Calculated properties

DFT-HSE06 gives a Mg atom occupying a Si lattice site (Mg_Si) in hexagonal BaSi2 in P6/mmm (on 1 of 24 sublattice sites) (remark: doubtful: the cells may differ in a second way, such as a distortion that only some of them made, so their differences needn't come from the stated change) a density of electronic states g(E) within roughly 0.4 eV on either side of the Fermi level of 0.361 states/eV per atom. optB88-vdW predicts that a neutral missing Ta atom (V_Ta) in monoclinic TaNb4Ga3 in C2/c (32-atom host supercell) has a density of electronic states g(E) within roughly 0.4 eV on either side of the Fermi level of 0.697 states/eV per atom. DFT-r2SCAN predicts that an Au atom occupying a Si lattice site (Au_Si) in orthorhombic NiSi in Pmmn (on 1 of 16 sublattice sites) has a density of electronic states g(E) within roughly 0.4 eV on either side of the Fermi level of 0.211 states/eV per atom. DFT (LDA) gives cubic Cu3AsS4 in P-43m a density of electronic states g(E) within roughly 0.4 eV on either side of the Fermi level of 0.395 states/eV per atom. DFT-r2SCAN gives the neutral Al self-interstitial (Al_i) in monoclinic MnAl5 in P21/m (36-atom host supercell) a density of electronic states g(E) within roughly 0.4 eV on either side of the Fermi level of 0.424 states/eV per atom. DFT-PBEsol predicts that a Cd atom occupying a Co lattice site (Cd_Co) in cubic Ba2CoPtO6 in Fm-3m (on 1 of 4 sublattice sites) (remark: not the ground state) has a density of electronic states g(E) within roughly 0.4 eV on either side of the Fermi level of 0.629 states/eV per atom, a spin polarization ratio near the Fermi energy of -56.42 %, a net magnetic moment of the simulation cell (spin only) of 16.98 μ_B and a largest on-site spin moment of 2.764 μ_B. r2SCAN+SOC gives rhombohedral Ti4MoC4N in R-3m a density of electronic states g(E) within roughly 0.4 eV on either side of the Fermi level of 0.322 states/eV per atom. r2SCAN+SOC gives cubic PtZn7 in Fm-3m a density of electronic states g(E) within roughly 0.4 eV on either side of the Fermi level of 0.242 states/eV per atom. DFT (LDA) gives hexagonal Ag2V3S6Te in P-62m a density of electronic states g(E) within roughly 0.4 eV on either side of the Fermi level of 0.458 states/eV per atom. DFT-r2SCAN predicts that a neutral missing Cu atom (V_Cu) (site 3 of 4) in monoclinic Au5Cu7 in C2/m (36-atom host supercell) has a density of electronic states g(E) within roughly 0.4 eV on either side of the Fermi level of 0.287 states/eV per atom. DFT (LDA) predicts that Ti2Ni3Cu in P-3m1 has a density of electronic states g(E) within roughly 0.4 eV on either side of the Fermi level of 0.884 states/eV per atom. DFT-PBEsol gives an O atom occupying a N lattice site (O_N) (site 2 of 3) in trigonal Hf3Zr2TiN6 in P-3m1 (on 1 of 24 sublattice sites) a density of electronic states g(E) within roughly 0.4 eV on either side of the Fermi level of 0.321 states/eV per atom. MS1 predicts that a Ni atom occupying a Co lattice site (Ni_Co) in trigonal Hf3Co2Zn3 in P31m (on 1 of 6 sublattice sites) has a density of electronic states g(E) within roughly 0.4 eV on either side of the Fermi level of 0.651 states/eV per atom. rVV10 gives trigonal Zr4S2Se5Te in P3m1 a density of electronic states g(E) within roughly 0.4 eV on either side of the Fermi level of 0.266 states/eV per atom. r2SCAN+rVV10 predicts that a Zn atom occupying an In lattice site (Zn_In) in cubic La6In2CO in Fm-3m (on 1 of 8 sublattice sites) has a density of electronic states g(E) within roughly 0.4 eV on either side of the Fermi level of 0.555 states/eV per atom. MS2 gives cubic TiPdNiSn in F-43m a density of electronic states g(E) within roughly 0.4 eV on either side of the Fermi level of 0.590 states/eV per atom. r2SCAN+SOC predicts that a Cd atom occupying a W lattice site (Cd_W) in cubic WAl12 in Im-3 (on 1 of 4 sublattice sites) (remark: doubtful) has a density of electronic states g(E) within roughly 0.4 eV on either side of the Fermi level of 0.277 states/eV per atom. r2SCAN+SOC predicts that a Ga atom occupying a Co lattice site (Ga_Co) in cubic Laves phase TiCo2 (doped with 25% gallium) (remark: doubtful: the average over energy may be far from the value at the Fermi level itself, and can even change the other way) has a density of electronic states g(E) within roughly 0.4 eV on either side of the Fermi level of 1.154 states/eV per atom. r2SCAN+rVV10 predicts that an As atom occupying a Sb lattice site (As_Sb) (4-fold site) in tetragonal La2Ni4GeSb3 in P-4m2 (on 1 of 12 sublattice sites) has a density of electronic states g(E) within roughly 0.4 eV on either side of the Fermi level of 0.508 states/eV per atom. DFT-PBEsol gives a Se atom occupying a N lattice site (Se_N) in hexagonal Ti4N2AsSb in P-6m2 (on 1 of 8 sublattice sites) a density of electronic states g(E) within roughly 0.4 eV on either side of the Fermi level of 0.533 states/eV per atom. optB88-vdW gives tetragonal VWSi4 in P4/mmm a density of electronic states g(E) within roughly 0.4 eV on either side of the Fermi level of 0.312 states/eV per atom. AM05 predicts that a neutral missing Ga atom (V_Ga) in tetragonal InGa2Te4 in I-4 (35-atom host supercell) has a density of electronic states g(E) within roughly 0.4 eV on either side of the Fermi level of 0.285 states/eV per atom. DFT-PBEsol predicts that Au substituting for Ag (14-fold site) in Ag4Zn3 in P6/mmm (25% Au) (remark: doubtful: the cells may differ in a second way, such as a distortion that only some of them made, so their differences needn't come from the stated change) has a density of electronic states g(E) within roughly 0.4 eV on either side of the Fermi level of 0.308 states/eV per atom. DFT-HSE06 gives a Cl atom occupying a Te lattice site (Cl_Te) (site 1 of 3) in monoclinic Y3GeTe2 in C2/m (on 1 of 12 sublattice sites) a density of electronic states g(E) within roughly 0.4 eV on either side of the Fermi level of 0.301 states/eV per atom. DFT-HSE06 gives tetragonal MgRu2Ge2 in I4/mmm a density of electronic states g(E) within roughly 0.4 eV on either side of the Fermi level of 0.190 states/eV per atom. TM gives a neutral He interstitial (He_i) in TlSe-type InGaSe2 (32-atom host supercell) a density of electronic states g(E) within roughly 0.4 eV on either side of the Fermi level of 0.132 states/eV per atom. DFT-PBEsol predicts that a neutral missing As atom (V_As) (5-fold site) in tetragonal NpAs2 in P4/nmm (24-atom host supercell) has a density of electronic states g(E) within roughly 0.4 eV on either side of the Fermi level of 2.033 states/eV per atom, a spin polarization ratio near the Fermi energy of 81.39 %, a net magnetic moment of the simulation cell (spin only) of 25.2 μ_B and a largest on-site spin moment of 3.050 μ_B. DFT-r2SCAN gives neutral Cu on the Cd site (Cu_Cd) in cubic YbCu4Cd in F-43m (24-atom host supercell) (remark: doubtful) a density of electronic states g(E) within roughly 0.4 eV on either side of the Fermi level of 1.880 states/eV per atom. WC gives Ti3Pd2PtIn3 in P-62m a density of electronic states g(E) within roughly 0.4 eV on either side of the Fermi level of 0.730 states/eV per atom, a spin polarization ratio near the Fermi energy of 3.22 % and a largest on-site spin moment of 0.335 μ_B. r2SCAN+SOC gives a B atom occupying a C lattice site (B_C) (next to 3 Mo and 3 Ta) in hexagonal Ta2Mo5C3N4 in P-6m2 (doped with 16.7% boron) a density of electronic states g(E) within roughly 0.4 eV on either side of the Fermi level of 0.441 states/eV per atom. mBEEF predicts that LaIrPdGa2 in P4/nmm has a density of electronic states g(E) within roughly 0.4 eV on either side of the Fermi level of 0.690 states/eV per atom. DFT-r2SCAN predicts that tetragonal Pt2CuZn in P4/mmm has a density of electronic states g(E) within roughly 0.4 eV on either side of the Fermi level of 0.514 states/eV per atom.